compound	symmetry	theory	change in the lowest direct HSE06 energy gap per unit volumetric strain [eV]
SnTl6I10	P-31c	HSE06 under pressure (with r2SCAN+rVV10's cells and pressures)	3.51
Tl2ZnBr4	P42/mcm	HSE06 under pressure (with r2SCAN+rVV10's cells and pressures)	5.97
GaYBa2Te5	Cmc21	HSE06 under pressure (with r2SCAN+rVV10's cells and pressures)	2.01
La4N2Se3	C2/c	HSE06 under pressure (with r2SCAN's cells and pressures)	1.12
AgRbF2	Cmcm	HSE06 under pressure (with r2SCAN's cells and pressures)	3.93
PaInF6	I4	HSE06 under pressure (with r2SCAN's cells and pressures)	2.35
TlVF6	P42/mcm	HSE06 under pressure (with r2SCAN's cells and pressures)	7.21
strontium gallium sulfide	Fddd	HSE06 under pressure (with r2SCAN's cells and pressures)	0.45